1. amorphous HfO2 with 6.7 OH per nm², reaction O-H* + HfCl4 → O-HfCl3* + HCl at a full inhibitor layer of dichlorodimethylsilane (bound by SiMe2Cl2 + H* → SiC2H6Cl* + HCl; 3.3 per nm²), less one molecule per cell,, 1.19 nm² cell, gas at 10 Pa: transition-state theory on optB88-vdW//r²SCAN+rVV10 (remark: not checked against measurements; one patch of a glass that a learned potential made; with estimated vibrations) log₁₀ of the net reaction rate per surface site (s⁻¹) at 150 °C, side reactions ignored 0.6, log₁₀ of the net reaction rate per surface site (s⁻¹) at 250 °C, side reactions ignored 0.3, log₁₀ of the net reaction rate per surface site (s⁻¹) at 350 °C, side reactions ignored 0.1
2. TiN (100), bare, Mo(CO)6 adsorbed on a full inhibitor layer of acetic acid (bound by AcOH → C2H3O2* + ½ H2; 5.6 per nm²), less one molecule per cell,, 1.78 nm² cell, gas at 10 Pa: transition-state theory on r²SCAN+rVV10 (remark: not checked against measurements; with estimated vibrations) common logarithm of the fraction of sites occupied by the intact molecule at equilibrium at 250 °C, disregarding reactions -6.1